Compound; System; Theory; Remark; Result
reaction Mo((CH3)3CN)(N(CH3)2)2* → Mo((CH3)3CN)(N(CH3)2)* + N(CH3)2* on Mo(111); -; harmonic transition-state theory on r2SCAN+rVV10//rev-vdW-DF2; the same calculation in rev-vdW-DF2 missed its lab check on barriers; "log10 of the forward rate constant in s⁻¹ at 200 °C 12.3; log10 of the forward rate constant in s⁻¹ at 300 °C 12.3; log10 of the forward rate constant in s⁻¹ at 400 °C 12.4; log₁₀(k_−1/s⁻¹), reverse step, per site with θ = 1 for each reacting adsorbate, T = 300 °C 3.6"
the reaction CH3CH2CH2CH* → CH3CH2CH2C* + H* on Ru(0001); -; harmonic transition-state theory on rev-vdW-DF2; this method missed its lab check on barriers; "log10 of the forward rate constant in s⁻¹ at 200 °C 13.0; log10 of the forward rate constant in s⁻¹ at 300 °C 13.1; log10 of the forward rate constant in s⁻¹ at 400 °C 13.1; log₁₀(k_−1/s⁻¹), reverse step, per site with θ = 1 for each reacting adsorbate, T = 300 °C 6.0"
dissociation of adsorbed cyclo[C(CH2CH3)CH2CH2CH2CH2] into cyclo[C(CH2CH3)CH2CH2CH2CH]* and H* on Ir(111); -; harmonic transition-state theory on optB88-vdW//rev-vdW-DF2; the same calculation in rev-vdW-DF2 missed its lab check on barriers; "log10 of the forward rate constant in s⁻¹ at 200 °C 9.3; log10 of the forward rate constant in s⁻¹ at 300 °C 9.9; log10 of the forward rate constant in s⁻¹ at 400 °C 10.4; log₁₀(k_−1/s⁻¹), reverse step, per site with θ = 1 for each reacting adsorbate, T = 300 °C 5.5"
AlClI* dissociation to AlI* + Cl* on the NiAl(110) surface exposing both Al and Ni; -; harmonic transition-state theory on RPBE//rev-vdW-DF2; -; "log10 of the forward rate constant in s⁻¹ at 200 °C 6.6; log10 of the forward rate constant in s⁻¹ at 300 °C 7.6; log10 of the forward rate constant in s⁻¹ at 400 °C 8.3; log₁₀(k_−1/s⁻¹), reverse step, per site with θ = 1 for each reacting adsorbate, T = 300 °C 12.2"
MoO2Cl2* dissociation into MoO2Cl* and Cl* on the Si-terminated (112) surface of tetragonal MoSi2 with 7.3 preadsorbed O atoms per nm²; simulation cell of 1.24 nm² in the surface plane; harmonic transition-state theory on RPBE//rev-vdW-DF2; "the surface itself rearranges; an adsorbed state may be short-lived; it may split as it lands; the layer has a lower arrangement that the search missed; may include a further rebuilding of the surface; may be too fast, as any rise to the separated fragments isn't counted"; "log10 of the forward rate constant in s⁻¹ at 200 °C 11.0; log10 of the forward rate constant in s⁻¹ at 300 °C 11.3; log10 of the forward rate constant in s⁻¹ at 400 °C 11.5"
BH3(ads) → BH2(ads) + H(ads) on the Rh(111) surface; -; harmonic transition-state theory on RPBE//rev-vdW-DF2; -; "log10 of the forward rate constant in s⁻¹ at 200 °C 13.0; log10 of the forward rate constant in s⁻¹ at 300 °C 13.1; log10 of the forward rate constant in s⁻¹ at 400 °C 13.1; log₁₀(k_−1/s⁻¹), reverse step, per site with θ = 1 for each reacting adsorbate, T = 300 °C 10.7; common logarithm of the reaction probability per molecule striking the surface from the gas at 300 °C 0.0"
CHOH* dissociation to COH* + H* on the Al3Sc(111) surface exposing both Al and Sc; -; harmonic transition-state theory on RPBE//rev-vdW-DF2; -; "log10 of the forward rate constant in s⁻¹ at 200 °C 1.3; log10 of the forward rate constant in s⁻¹ at 300 °C 3.5; log10 of the forward rate constant in s⁻¹ at 400 °C 5.0; log₁₀(k_−1/s⁻¹), reverse step, per site with θ = 1 for each reacting adsorbate, T = 300 °C 8.2"
the reaction COH* → OH* + C* on Mo/N-terminated β-Mo2N(001); -; harmonic transition-state theory on optB88-vdW//rev-vdW-DF2; the same calculation in rev-vdW-DF2 missed its lab check on barriers; "log10 of the forward rate constant in s⁻¹ at 200 °C 12.3; log10 of the forward rate constant in s⁻¹ at 300 °C 12.4; log10 of the forward rate constant in s⁻¹ at 400 °C 12.5; log₁₀(k_−1/s⁻¹), reverse step, per site with θ = 1 for each reacting adsorbate, T = 300 °C -0.4"